We ran HSE06 on orthorhombic Mg2CoRhSi (magnesium cobalt rhodium silicide) (space group Pmc21) and found that its density of states within about 0.4 eV of the Fermi level is 0.326 states/eV per atom.